Measurements on SSm (Fm-3m) find a formation enthalpy of -431 kJ/mol (cubic, 298 K). When SSm [Fm-3m] is calculated with r2SCAN meta-GGA, the formation energy from the elements is -2.31 eV per atom.
We ran r2SCAN meta-GGA on GeO6Y2Zn [P-1] and found that its formation energy from the elements is -2.85 eV per atom.
When the (310) surface of MoAl12 [Im-3] is calculated with r2SCAN meta-GGA, the work function φ is 4.20 eV.
We ran r2SCAN meta-GGA on MgMoO6Pt [P2/c] and found that its formation energy from the elements is -1.84 eV per atom.
When AuCd2S4Tl [I4/m] is calculated with r2SCAN meta-GGA, the bulk modulus K is 39 GPa.
We ran r2SCAN meta-GGA on As8Ga6GeMg [F-43m] and found that its cell volume per atom is 23.4 Å3/atom.
When In3NbSn [R-3m] (start: HSE06) is calculated with G0W0 from HSE06 with spin-orbit coupling, the energy margin of the topological classification (G0W0) is 0.15 eV.
When Mn4O5V [I4/m] is calculated with r2SCAN+U, the volumetric mass density is 5.40 g/cm^3 and the decomposition energy (negative if stable) is 30 meV atom⁻¹.
We ran r2SCAN+rVV10 on Ag4Bi2Mg [P3] and found that its net magnetization is 0.00 Bohr magnetons per atom.
In experiments on InO6SbSr2 (cubic, Fm-3m), the density is 6.34 g/cm³. When InO6SbSr2 [P21/c] is calculated with r2SCAN meta-GGA, the volumetric mass density is 6.30 g/cm^3 and the E_coh per atom is 4.98 eV per atom.
We ran r2SCAN+rVV10 on BrHOSn [I-4] and found that its formation energy from the elements is -1.06 eV per atom.
When Co2Rh2Sr3 [Immm] is calculated with r2SCAN meta-GGA, the net magnetization is 0.00 Bohr magnetons per atom.
We ran r2SCAN meta-GGA on Sc2RhO5 [C2/m] and found that its cell volume per atom is 12.9 Å3/atom.
When Ag11Au5Te8 [C2] is calculated with HSE06 hybrid DFT, the calculated E_g^dir is 0.65 eV.
When MoN2Sn [P63/mmc] is calculated with r2SCAN+rVV10, the net magnetization is 0.00 Bohr magnetons per atom.
When Ag3F14Fe3Zn [R-3m] is calculated with r2SCAN, by a search for non-collinear orders, the total magnetic moment allowing for noncollinear order is 0.00 μB per formula unit.
When Ba2FMn2O11SbSr2Ta [I41] is calculated with r2SCAN meta-GGA, the volumetric mass density is 6.59 g/cm^3, the decomposition energy (negative if stable) is 41 meV atom⁻¹ and the E_coh per atom is 5.64 eV per atom.
We ran r2SCAN meta-GGA on TeTm7 [Cmcm] (remark: 4f moments left out; the magnetic order is undecided) and found that its maximum local moment m_max is 0.12 μB, its saturation magnetisation μ_0M_s is 0.01 T, its abs(P(E_F)) is 11 % and its energy advantage of parallel spin alignment over the best alternative arrangement is 3 meV per magnetic atom.
When TiNb5C4 [C2/m] is calculated with r2SCAN meta-GGA, the formation energy from the elements is -0.66 eV per atom.
When AlO4Ru [P2/c] is calculated with r2SCAN meta-GGA, the maximum local moment m_max is 1.43 μB, the saturation magnetisation μ_0M_s is 0.00 T and the energy advantage of parallel spin alignment over the best alternative arrangement is -57 meV per magnetic atom.
In the lab, YScO3 (perovskite, Pnma) shows a density of 4.931 g/cm³ (from unit-cell volume). We ran r2SCAN meta-GGA on YScO3 [R3c] and found that its volumetric mass density is 4.71 g/cm^3, its decomposition energy (negative if stable) is 36 meV atom⁻¹ and its E_coh per atom is 7.17 eV per atom.
When Au6NiPd4 [C2/m] is calculated with DFT (PBEsol), the shear modulus of elasticity is 49 GPa and the Young's modulus is 136 GPa.
We ran r2SCAN meta-GGA on LaMoN3 [Ama2] and found that its shear modulus of elasticity is 60 GPa and its Young's modulus is 154 GPa.
When Cu2Ge2O5 [Cmmm] is calculated with r2SCAN meta-GGA, the cell volume per atom is 11.8 Å3/atom.